Simulation summary

Calculations on BaCuCo2Cl8 in P-1 with r2SCAN+U+rVV10 yield an occupation n_3p per Cl atom of 5.6 and a DOS-weighted average of E − E_VBM over occupied Cl 3p states of -2.53 eV.